DFT results

Q: What does DFT (r2SCAN) give for trigonal NaLi₃(SO₄)₂ (P3, No. 143)?
A: The density ρ is 2.54 g/cc, the decomposition energy ΔE_d (compound minus competing phases) is 12 meV atom⁻¹ and the cohesive energy is 4.47 eV atom⁻¹.